| compound | symmetry | system | functional | remark | result |
|---|---|---|---|---|---|
| tetragonal NaLi2CuTiSe4 | P-42m | under biaxial strain of -2% in the (001) plane | DFT (PBE) | - | volume 24.6 Å³ per atom |
| rhombohedral Bi2Te2S | R-3m | under biaxial strain of +3.6% in the (0001) plane | PBE+D3(BJ) | without LO-TO splitting | highest zone-center phonon frequency 180 cm⁻¹ |